Computed values

According to HSE06+D3, a 2D slab of HgTeSe2 [C2/m] (5-layer slab) has a theoretical smallest direct gap of 1.193 eV.
At the DFT (LDA) level, HgGeSe [P3m1] shows a density of states N(E) averaged over approximately EF ± 0.4 eV of 0.236 states/eV per atom.
According to DFT-HSE06, a (110)-oriented L21 ScPd2Ga surface (15.6-Å-thick slab) (remark: doubtful: it includes the strain energy of another functional's geometry) has a surface formation energy of 1.26 J m-2.
At the MACE-MPA-0 (machine-learned potential) level, a Rh-for-Ga substitution in wurtzite GaP (1/18 substitution) shows a substitution energy E_sub of 0.81 eV.